DFT-PBEsol gives Pd₂InAl (P6₃/mmc, #194) a polycrystalline transverse sound velocity of 2.329 km/s and a θD from the mean sound velocity of 305.4 K.

DFT-PBEsol gives In₃GaSb₂As₂ (Cm, #8) a polycrystalline transverse sound velocity of 2.079 km/s and a θD from the mean sound velocity of 222.9 K.

PET-MAD-S 1.6 (machine-learned potential) predicts that PdPtGe2 (Pmn21) has a polycrystalline transverse sound velocity of 2.173 km/s and a θD from the mean sound velocity of 285.8 K.

DFT-PBEsol predicts that GaAl₅P₃As₃ (P3m1, #156) has a polycrystalline transverse sound velocity of 3.539 km/s and a θD from the mean sound velocity of 421.4 K.

DFT-PBEsol gives In₂Ga₂N₃As (Pmm2, #25) a polycrystalline transverse sound velocity of 2.659 km/s and a θD from the mean sound velocity of 353.9 K.

DFT (LDA) predicts that Pb₄Se₂TeS (Cm, #8) has a polycrystalline transverse sound velocity of 1.916 km/s and a θD from the mean sound velocity of 209.8 K.

GFN1-xTB (tight binding) gives InGa₃Al₂P₂As₄ (P1, #1) a polycrystalline transverse sound velocity of 2.494 km/s and a θD from the mean sound velocity of 292.0 K.

DFT-PBEsol gives In2AlGaSe4 (P1) a polycrystalline transverse sound velocity of 1.679 km/s and a θD from the mean sound velocity of 188.3 K.

MACE-MPA-0 (machine-learned potential) predicts that Ba₃SrZn₂As₂Sb₂ (Pm, #6) has a polycrystalline transverse sound velocity of 1.374 km/s and a θD from the mean sound velocity of 139.9 K.

DFT-PBEsol predicts that SrCa₂Cd₃O₆ (C2/m, #12) has a polycrystalline transverse sound velocity of 3.064 km/s and a θD from the mean sound velocity of 425.7 K.

DFT-r2SCAN predicts that Sr₂Co₃Ge (R3̄m, #166) (remark: doubtful: it relaxed to a cell whose proportions differ from the given one's by over 8%) has a polycrystalline transverse sound velocity of 1.859 km/s and a θD from the mean sound velocity of 232.9 K.

DFT-PBEsol predicts that IrAuIn2 (Pmmm) has a polycrystalline transverse sound velocity of 1.093 km/s and a θD from the mean sound velocity of 141.5 K.

DFT-PBEsol gives MgZn2S2Se (Imm2) a polycrystalline transverse sound velocity of 2.536 km/s and a θD from the mean sound velocity of 305.4 K.

DFT-PBEsol gives Ba₂AsTaO₆ (Fm3̄m, #225) a polycrystalline transverse sound velocity of 3.204 km/s and a θD from the mean sound velocity of 440.8 K.

DFT-PBEsol predicts that La2RuAg (P21/m) has a polycrystalline transverse sound velocity of 1.443 km/s and a θD from the mean sound velocity of 165.1 K.

PET-OMAD-S (machine-learned potential) gives In₆BiSbTe₄ (C2/m, #12) a polycrystalline transverse sound velocity of 1.556 km/s and a θD from the mean sound velocity of 169.4 K.

PET-OMat-S (machine-learned potential) gives Y₄Co₄SiGe₃ (I4mm, #107) a polycrystalline transverse sound velocity of 2.811 km/s and a θD from the mean sound velocity of 354.4 K.

DFT-r2SCAN gives GdPt₅Al₂ (I4/mmm, #139) a polycrystalline transverse sound velocity of 2.104 km/s and a θD from the mean sound velocity of 279.4 K.

HISS predicts that PbSi₅C₆ (Pmm2, #25) has a polycrystalline transverse sound velocity of 5.896 km/s and a θD from the mean sound velocity of 865.9 K.

PET-MAD-S 1.6 (machine-learned potential) gives Sc₄Pd₄AgAu₃ (Imm2, #44) a polycrystalline transverse sound velocity of 1.977 km/s and a θD from the mean sound velocity of 254.1 K.

DFT-r2SCAN gives Ga₂SSe₂ (Imm2, #44) a polycrystalline transverse sound velocity of 2.233 km/s and a θD from the mean sound velocity of 254.3 K.

DFT-PBEsol gives InSeS (P2₁/c, #14) a polycrystalline transverse sound velocity of 1.757 km/s and a θD from the mean sound velocity of 197.8 K.

PET-OMAD-S (machine-learned potential) gives Y4Cu2LiAgC2 (I4/mmm) a polycrystalline transverse sound velocity of 2.571 km/s and a θD from the mean sound velocity of 324.2 K.

EAM (force field) gives Co₅PtCu₆ (P6̄2m, #189) a polycrystalline transverse sound velocity of 2.357 km/s and a θD from the mean sound velocity of 347.8 K.